Computed values

Si-I, ruthenium on a lattice site, charge state q = 0
functional: PBEsol (partly with r2SCAN force constants) + T-matrix
remark: not checked against measurements; from a small supercell, whose images affect the defect strongly
f_res,min from the phonon scattering phase shifts, sharp or broad resonance: 2.5 THz

a single Au adatom at a close-packed step of Al(100)
functional: transition-state theory on PBEsol with r2SCAN+rVV10's prefactor
remark: the same calculation in r2SCAN+rVV10 missed its lab check on barriers
terrace diffusion hop rate per path at 25 °C: 0.0030 s⁻¹
terrace diffusion hop rate per path at 100 °C: 3.0 s⁻¹
terrace diffusion hop rate per path at 250 °C: 8000 s⁻¹
terrace diffusion hop rate per path at 400 °C: 640000 s⁻¹